First-principles data

Compound  Space group  System  Theory  Result
Mg2Ga  P-62m  (10-10)-oriented surface, 6.7 Å film  DFT-r2SCAN  mean distance to the closest neighbouring atom 2.785 Å; film thickness (nucleus to nucleus) 5.042 Å; minimum atomic pair distance r_min 2.731 Å
Pd8InGa2  Immm  (001)-oriented surface, 18.2 Å film  PET-OMAD-S (machine-learned potential)  surface energy 1.61 J m-2
TaRu3Ge2  -  (101) surface slab, about 11 Å thick (on the ordered crystal's own axes), with Pt for the outermost Ru  DFT-PBEsol  work function Φ 5.02 eV
dizirconium carbide  C2/m  F(C) center, 1 in 12  DFT-HSE06  density of electronic states g(E) within roughly 0.4 eV on either side of the Fermi level 0.498 states/eV per atom
CuIn2  I41/acd  -  r²SCAN+SOC  density of electronic states g(E) within roughly 0.4 eV on either side of the Fermi level 0.283 states/eV per atom
NiCuSn4  P4/mmm  -  DFT-r2SCAN  density of electronic states g(E) within roughly 0.4 eV on either side of the Fermi level 0.379 states/eV per atom
ScZrRuIn  P4mm  (110)-oriented surface, 4.5 Å film  PBEsol+DMFT  maximum dynamically screened moment of a d shell in the paramagnetic state 0.050 μ_B; maximum equal-time d-shell moment 1.502 μ_B; quasiparticle mass enhancement 1.022
full-Heusler Co2FeAl  -  Sb(Co) center, 1 in 16  OFR2  density of electronic states g(E) within roughly 0.4 eV on either side of the Fermi level 0.402 states/eV per atom; spin polarization around the Fermi energy -13.14 %; M_tot per cell 41.85 μ_B; largest single-site spin moment (m_max) 2.857 μ_B
VZn5Pt3  Imm2  -  r²SCAN+rVV10  ΔH_f -0.44 eV atom⁻¹
Ag2MoBr6  -  neutral Ag vacancy in a sheet, 36-atom cell, from the pure elements  DFT-PBEsol  defect formation energy 0.21 eV
Sr2Ni3  Cmce  (110) surface, 4.5 Å film  rev-vdW-DF2  density of electronic states g(E) within roughly 0.4 eV on either side of the Fermi level 1.646 states/eV per atom
Co4AsP3S4  Cm  -  DFT-r2SCAN  density ρ 5.358 g/cc; mean distance to the closest neighbouring atom 2.209 Å; a-axis lattice constant 8.945 Å; unit-cell edge length b 6.790 Å; unit-cell edge length c 7.015 Å; angle between the a and c axes of the conventional cell 129.3 deg